Calculated properties

compound	space group	case	theory	remark	result
bixbyite In2O3	Ia-3	Ga on In's site, on the 8a site with 6 O neighbours at a mean 2.18 Å	r2SCAN	this charge state isn't settled	Bader charge of the Ga atom in charge state +2 1.99 e
gas-phase reaction Sb(OMe)3 → Sb(OMe)2 + OMe	-	-	ωB97M-V//PBE0-D3(BJ) in PySCF	not checked against measurements	bond dissociation energy at 298 K (as an enthalpy) 310.6 kJ/mol
cyclo[C(CCH)CHCHCHCH]* → cyclo[C(CCH)CCHCHCH]* + H* on Al/Ir-terminated IrAl(110)	-	-	r2SCAN+rVV10//rev-vdW-DF2	not checked against measurements	ΔEr (each adsorbed species calculated separately) -0.16 eV
β-Si₃N₄(0001) with surface group densities of 6.0 nm⁻² (OH) and 6.0 nm⁻² (NH)	-	reaction Mo(MeCp)(CO)2(NO) → Mo(MeCp)(CO)(NO)* + CO (Mo(MeCp)(CO)2(NO) = dicarbonyl(methylcyclopentadienyl)(nitrosyl)molybdenum), in-plane cell area 1.50 nm², pressure of the gas 10 Pa	transition-state theory on HSE06-D3(BJ)//r2SCAN+rVV10	r2SCAN+rVV10 missed its lab check on sticking probabilities; a lower path may exist; the slab has a lower form; with estimated vibrations	log10 of the net rate per site in s⁻¹ at 150 °C, for this reaction in the absence of competing ones -10.6; log10 of the net rate per site in s⁻¹ at 250 °C, for this reaction in the absence of competing ones -8.8; log10 of the net rate per site in s⁻¹ at 350 °C, for this reaction in the absence of competing ones -7.6; log10 of the net rate per site in s⁻¹ at 450 °C, for this reaction in the absence of competing ones -6.7
NH₃-assisted hydrolysis of the Al–O bond in the Al₂O₃ cluster model Al(OH)₂(H₂O)-OAl(OH)₂(H₂O) in aqueous solution	-	3 additional explicit water molecules, 1 M etchant, hydrolysis	LC-ωPBE-D3(BJ)/SMD//B3LYP-D4	this method missed its lab check; the metal has fewer neighbors than in many solids, so may react far more easily than its film; the metal may hold too few waters; ωB97M-V's barriers on metals are below measured ones; forms with a further bridge, which can be much lower, were left out	Gibbs energy of activation at 25 °C taken as the largest increase from the reactants or any preceding minimum 40.5 kJ/mol; common logarithm of the transition-state theory (TST) rate per bond per second in 1 molar etchant at 25 °C 5.7
single Cu adatom on a pseudomorphic Zn monolayer on Cu(111)	-	-	r2SCAN+rVV10	the added element's arrangement is assumed	shortest interatomic distance to Zn at the equilibrium adsorption site (lowest in energy) 2.33 Å; adsorption height at the most stable site, measured from the clean surface's topmost atom 1.68 Å; QTAIM (Bader) charge at the minimum-energy site -0.04 e; Hirshfeld spin moment (absolute value) of the adsorbed atom at its global-minimum adsorption site 0.00 μB
Ru₂Sc	P6₃/mmc, no. 194	orientation-averaged, single crystal, diffuse surface scattering (p = 0)	r2SCAN + a Boltzmann size-effect model	not checked against measurements; its bulk resistivity comes from a calculation that missed its lab check	electrical resistivity at T = 295 K for a square cross-section interconnect line with 5 nm width 87.8 μΩ cm; electrical resistivity at T = 295 K for a square cross-section interconnect line with 10 nm width 75.6 μΩ cm; electrical resistivity at T = 295 K for a square cross-section interconnect line with 20 nm width 69.8 μΩ cm; electrical resistivity at T = 295 K for a square cross-section interconnect line with 50 nm width 66.5 μΩ cm
rock-salt TiN(001) / C11b MoSi2(110) junction	-	written bottom/top, 12:6 surface unit cells matched, mismatch strain up to 2%, each crystal twisted by 3° from the previous one (close-packed rows)	PBEsol	the same calculation in r2SCAN missed its lab check; an idealized interface	adhesion energy of MoSi₂ on TiN 1.39 J m-2
benzaldehyde adsorbed on Ru(0001), with a full layer of H in fcc hollows	-	adsorbed as the whole molecule, 0.99 per square nanometre	r2SCAN+rVV10	-	net QTAIM charge of the adsorbate -0.01 e; adsorption-induced work function change -0.23 eV
isolated neutral Ni–Cd atom pair	-	lowest electronic state found, head-on collision, vs. center-of-mass energy	scalar-relativistic r2SCAN	not checked against measurements	turning-point distance for a collision energy of 1000 eV 0.613 Å; turning-point distance for a collision energy of 3000 eV 0.4421 Å
SiHBr₂⁺ + Br + 2e⁻ channel in electron ionization of gaseous SiHBr₃	-	-	ωB97M-V//ωB97X-D3(BJ)	not checked against measurements	thermodynamic threshold (T = 0 K) 11.41 eV
rutile TiO2 with 1 Zr for Ti in 8 formula units	-	(101) film clamped to the lattice of RuO2, space group P1, the ideal rutile cell's axes	LDA	the same calculation in PBEsol on the r2SCAN+rVV10 structure missed its lab check; for one orientation of the dopants	optical dielectric constant along the a axis 7.26; relative permittivity at optical frequencies for E ∥ b 7.00; ε^∞_cc 8.22
Si(001)-(2×1):H surface (termination intact outside the sites involved)	-	band of the umbrella of CH3 bonded to Ge (one mode per cell) at the reacting site after the step SiH3CH3(g) → SiH3* + CH3* (at the two atoms of one dimer (bare Ge and bare Ge)), simulation cell of 2.4 nm²	rev-vdW-DF2	not checked against measurements; the product may have lower forms	IR band intensity per simulation cell (electric field along the surface normal) 2.0 km/mol
CoCl2(10-14)	-	reaction Co(NH3)2* + 2 Cl* → Co vacancy + CoCl2(NH3)2(g) at a top Co atom (originally bonded to 5 Cl), 1.49 nm² cell	rev-vdW-DF2//r2SCAN+rVV10	not checked against measurements; another spin state is close in energy	E_des of the etch product 1.85 eV
one nickel atom on an unsupported, defect-free monolayer of 1T-PtSe₂	-	-	r2SCAN+rVV10	this method missed its lab check	binding energy at the most stable site, relative to the free atom (positive = bound) 2.69 eV; lowest-energy-site energy with respect to bulk nickel 2.15 eV
Mg-doped monoclinic HfO₂ (P21/c) with Mg on 3.12% of cation sites and charge-compensating vacancies on 1.56% of O sites	-	epitaxially strained to the (111) plane of the polar phase at -3% biaxial strain, in its own lowest-energy orientation, single Hf₃₁MgO₆₃ SQS	PBEsol	not checked against measurements; the monoclinic phase is strongly distorted	smallest pseudocubic lattice constant 5.007 Å; intermediate axis length of the pseudocubic unit cell 5.125 Å; longest cell edge in the pseudocubic setting 5.312 Å